Computed values

* MnFe14Al in Cmmm, +1.5% uniaxial strain along [001]: r2SCAN DOS within ~0.4 eV of EF 0.746 states/eV per atom, spin polarization near EF -17.84 %, maximum site-projected spin moment 2.597 μB
* Lu2NO in Fd-3m: BEEF-vdW (remark: doubtful: it includes the strain energy of another functional's geometry) energy relative to the ordered R-3m structure 0.334 meV/atom